Rb3HBrCl [P21/m, monoclinic] by r2SCAN+rVV10 → energy separation between the two highest valence bands 0.00 eV
NaYbCu2F8 [I422] by r2SCAN → theoretical E_g^dir 1.13 eV, theoretical band gap in the presence of spin-orbit coupling 0.86 eV
La4Sn5Ge2 [P2/m, monoclinic] by r2SCAN → electric field gradient V_zz at Ge -10.3 ×10²¹ V/m², (V_xx − V_yy)/V_zz at the Ge site 0.28, Ge quadrupolar coupling magnitude 48.9 MHz, highest-frequency Ge NQR line 8.10 MHz
RuCuZnAl [Pmmm, orthorhombic] by r2SCAN → NN Cu–Zn separation 2.54 Å, NN Ru–Al separation 2.54 Å
Ni2TiGa [P63/mmc, hexagonal] by r2SCAN → Ti quadrupolar coupling magnitude 50.6 MHz, highest-frequency Ti NQR line 10.8 MHz, electric field gradient V_zz at Ga -6.76 ×10²¹ V/m², (V_xx − V_yy)/V_zz at the Ga site 0.00, Ga quadrupolar coupling magnitude 27.9 MHz, highest-frequency Ga NQR line 14.0 MHz
Y2Fe17C3 [R-3m] by r2SCAN → electric field gradient V_zz at Y 7.96 ×10²¹ V/m², (V_xx − V_yy)/V_zz at the Y site 0.00, electric field gradient V_zz at C 0.74 ×10²¹ V/m², (V_xx − V_yy)/V_zz at the C site 0.37
Fe2OF3 [Cm, monoclinic] by HSE06 → theoretical E_g^dir 1.60 eV
Na4Cu(P3O9)2·4H2O [P-1, triclinic] by r2SCAN → conduction-band density-of-states effective mass 18 m_0, effective density of states in the conduction band at 300 K 1.9e+21 cm^-3, energy offset of the next same-spin conduction band 3.02 eV, spin splitting between the conduction band edges 3.01 eV, density of states effective mass of holes 13 m_0, N_v at 300 K 1.2e+21 cm^-3